Computed values

According to HSE06, the chalcostibite CuSbS2(100) surface (d_slab = 6.0 Å) (remark: doubtful: the step to a band edge, which was taken from another method's bands, may not hold here) has a valence band maximum below the vacuum level of 5.60 eV. In the lab, CuSbS2 (Pnma) shows an ionisation energy of 4.98 eV (XPS).